Computed values

1. MoSi₂ (I4/mmm), tungsten replacing molybdenum, rich limits set by the pure elements or spontaneous vacancies, ignoring other compounds: RPBE on r2SCAN geometries (remark: not checked against measurements; may not be converged with the cell's size) defect formation energy of dissolved W, Mo-rich chemical potentials, bulk W reference 0.46 eV, defect formation energy of dissolved W, Si-rich chemical potentials, bulk W reference -0.92 eV
2. CoAl (Pm3̄m), fluorine interstitial, most stable site, F next to 2 Al and 2 Co, F taken from HF with release of H2: DFT-r2SCAN (remark: not checked against measurements; run without spin, though r2SCAN would give the crystal moments) dissolution energy neglecting zero-point vibrations 4.27 eV, zero-point-corrected energy of solution ΔE_sol 4.23 eV
3. TiSi₂ (Fddd), germanium replacing silicon: DFT-r2SCAN (remark: not checked against measurements) E_sol(Ge), μ_Ge = E_bulk(Ge), μ_Si = E_bulk(Si) 0.32 eV
4. threefold-coordinated (sp²) amorphous BN, one H2 molecule, at one cell's lowest site, centred 2.99 Å from the nearest atom of the undisturbed glass, closest contact H to N 2.99 Å: rev-vdW-DF2 on r2SCAN+rVV10 geometries (remark: not checked against measurements; the glass is a bond-switching model; for the intact gas, which may also react with the glass) energy of solution from the gas phase (negative if energetically favourable) -0.20 eV
5. Cu (Fm3̄m), one sulfur atom captured by a single vacancy, S next to 12 Cu, including the vacancy's formation, S taken from H2S with release of H2: r2SCAN+rVV10 on rescaled r2SCAN geometries (remark: not checked against measurements) dissolution energy neglecting zero-point vibrations 0.73 eV, E_sol incl. r2SCAN ZPE 0.62 eV
6. W (Im3̄m), one helium atom captured by a single vacancy, He next to 14 W, including the vacancy's formation, He taken from He gas: PBEsol on rescaled r2SCAN geometries (remark: not checked against measurements) dissolution energy neglecting zero-point vibrations 4.93 eV, E_sol incl. r2SCAN ZPE 5.02 eV
7. non-crystalline ZrO₂, one N2 molecule, at one cell's lowest site, centred 0.74 Å from the nearest atom of the undisturbed glass, closest contact N to Zr 2.43 Å: rev-vdW-DF2 on r2SCAN+rVV10 geometries (remark: not checked against measurements; a learned potential made the glass; bonds of the glass change; for the intact gas, which may also react with the glass) energy of solution from the gas phase (negative if energetically favourable) 1.70 eV
8. VN (P6̄m2), H bound to the V vacancy, H next to 1 N, including the vacancy's formation, H taken from H2 gas, removed V referred to the pure element: DFT-r2SCAN (remark: not checked against measurements) dissolution energy neglecting zero-point vibrations 5.00 eV, zero-point-corrected energy of solution ΔE_sol 5.15 eV
9. amorphous SiO₂ (low density), one CO molecule, at one cell's lowest site, centred 3.02 Å from the nearest atom of the undisturbed glass, closest contact C to O 3.00 Å: PBE0-D3(BJ) on r2SCAN+rVV10 geometries (remark: not checked against measurements; the glass is a bond-switching model) energy of solution from the gas phase (negative if energetically favourable) -0.30 eV
10. WSi2 (I4/mmm), B trapped at a vacancy of Si, B next to 5 Si and 5 W, including the vacancy's formation, B taken from B2H6 with release of H2, removed Si referred to the pure element: RPBE on rescaled r2SCAN geometries (remark: not checked against measurements; vacancy energies converge slowly with the cell's size in this crystal) dissolution energy neglecting zero-point vibrations 1.52 eV, E_sol incl. r2SCAN ZPE 1.15 eV
11. amorphous SiO₂ containing one OH for every six silicon atoms (simulated as Si₃₆O₇₅H₆), one CO2 molecule, at one cell's lowest site, centred 2.85 Å from the nearest atom of the undisturbed glass, closest contact O to H 1.96 Å: r2SCAN on r2SCAN+rVV10 geometries (remark: not checked against measurements; the glass is a bond-switching model) energy of solution from the gas phase (negative if energetically favourable) -0.21 eV
12. TiN (Fm3̄m), V_N–O complex, O next to 6 Ti, including the vacancy's formation, O taken from H2O with release of H2, removed N referred to the pure element: PBEsol on rescaled r2SCAN geometries (remark: not checked against measurements) dissolution energy neglecting zero-point vibrations 1.11 eV, E_sol incl. r2SCAN ZPE 0.88 eV
13. Ti₂N (P4₂/mnm), nickel replacing nitrogen: DFT-r2SCAN (remark: not checked against measurements) heat of solution of nickel (references: bulk Ni, N₂) 6.26 eV
14. TaC (Fm-3m), Zn on Ta's site: PBEsol on r2SCAN geometries (remark: not checked against measurements) E_sol(Zn), μ_Zn = E_bulk(Zn), μ_Ta = E_bulk(Ta) 3.80 eV
15. Ta₂N (P3̄1m), ruthenium replacing nitrogen, the lowest of the inequivalent sites: RPBE on r2SCAN geometries (remark: not checked against measurements) heat of solution of ruthenium (references: bulk Ru, N₂) 6.49 eV
16. amorphous Si₃N₄ with one added Ca atom, charge +2, Fermi level at mid-gap, mean over cells' lowest sites: DD-PBE0 on r2SCAN geometries (remark: not checked against measurements; a learned potential made the glass; the guest binds to a flaw of the glass in some cells) solution energy relative to a free Ca atom -3.39 eV